Computed values

crystal & system & method & remark & ΔRA relative to the clean boundary [fΩ m²] & area-specific resistance [fΩ m²] & 1 − T̄ (T̄ = mean electron transmission probability) [%] & ballistic Landauer conductance per unit area [×10¹⁵ S/m²] \\
\hline
interstitial N at the (112)[1-10] symmetric tilt grain boundary in C11b MoSi2 & solute coverage 2.44 atoms/nm² & LAK + Landauer transport & the same calculation in r2SCAN missed its lab check on pure metals' clean boundaries; may not be converged; sensitive to the cell, as the crystal has few channels & 13.7 & 30.1 & 77.8 & 0.02587 \\